Simulation summary

Zr2VGe6 (C222)
functional: PET-OMat-S (machine-learned potential)
remark: without LO-TO splitting
highest Γ-point phonon frequency: 253 cm⁻¹